DFT results

When the (111) surface of Fe2NiB (Pnma) is calculated with DFT (r2SCAN), the WF is 4.15 eV.
We ran DFT (r2SCAN) on the (331) surface of Heusler Co2FeGe (Fm-3m) and found that its WF is 4.27 eV.
When the hexagonal MnCuGa(11-20) surface (P63/mmc, no. 194) is calculated with DFT (r2SCAN), the WF is 4.63 eV.
We ran DFT (r2SCAN) on the monoclinic Sc6GeTe5(10-1) surface (C2/m, no. 12) and found that its WF is 3.44 eV.
When the orthorhombic BaCuZn2(010) surface (Cmcm, no. 63) is calculated with DFT (r2SCAN), the WF is 1.94 eV.
We ran DFT (r2SCAN) on the monoclinic Nb5C2(001) surface (C2/c, no. 15) and found that its WF is 3.42 eV.
We ran DFT (r2SCAN) on the tetragonal CaCoAsH(101) surface (P4/nmm, no. 129) and found that its WF is 4.11 eV.
We ran DFT (r2SCAN) on the tetragonal RbCu4Se3(103) surface (P4/mmm, no. 123) and found that its WF is 3.92 eV.
We ran DFT (r2SCAN) on the hexagonal Zr5Ge3C(10-12) surface (P63/mcm, no. 193) and found that its WF is 4.00 eV.
We ran DFT (r2SCAN) on the hexagonal Th5Pb3(21-30) surface (P63/mcm, no. 193) and found that its WF is 3.47 eV.
When the orthorhombic Nb3N(100) surface (Pnma, no. 62) is calculated with DFT (LDA), the WF is 3.95 eV.
We ran DFT (r2SCAN) on the orthorhombic YMnAl(110) surface (Imma, no. 74) and found that its WF is 3.52 eV.
We ran r2SCAN+rVV10 on the orthorhombic LaGaTe2(111) surface (Cmcm, no. 63) and found that its WF is 3.33 eV.
We ran DFT-PBEsol on the orthorhombic Ni3B(011) surface (Pnma, no. 62) (treated as non-magnetic) and found that its WF is 4.93 eV.
When the tetragonal BaPdGe3(100) surface (I4mm, no. 107) is calculated with DFT (r2SCAN), the WF is 3.56 eV.
When the rhombohedral Fe2Co2Ge(11-20) surface (R-3m, no. 166) is calculated with DFT (r2SCAN), the WF is 4.77 eV.
We ran DFT (r2SCAN) on the orthorhombic HfZr2C2(001) surface (Fddd, no. 70) and found that its WF is 3.00 eV.
We ran DFT (r2SCAN) on the (111) surface of ZrTa3N6 (Ia-3) and found that its WF is 3.68 eV.
When the trigonal YCu2P2(0001) surface (P-3m1, no. 164) is calculated with DFT (r2SCAN), the WF is 5.28 eV.
When the rhombohedral CaSc2O(10-17) surface (R-3m, no. 166) is calculated with DFT (r2SCAN), the WF is 2.91 eV.
We ran DFT (r2SCAN) on the tetragonal Ca2PdAg(110) surface (P4/mmm, no. 123) and found that its WF is 2.82 eV.
When the PbMo6S8 Chevrel phase(01-12) surface is calculated with DFT (r2SCAN), the WF is 5.29 eV.
When the (100) surface of MgPdIn3 (P21/c) is calculated with r2SCAN+rVV10, the WF is 4.12 eV.
We ran r2SCAN+rVV10 on the (101) surface of LaScSi3 (Cmcm) and found that its WF is 3.75 eV.